- GdScO3 (P3m1), on the lattice of LaScO3: PBE largest local magnetic moment (spin contribution) 6.764 μB
- Sn2PbSe3 (P-3m1): PBE V/N 29 Å^3/atom
- rhombohedral LuInO3 (#167): PBE calculated lowest direct band-gap energy E_dir 1.437 eV
- SrCaO2 (R-3m), at 2 GPa: rigid-ion Morse (force field) lowest Γ-point phonon frequency excluding acoustic modes (imaginary reported as negative) 169.7 cm^-1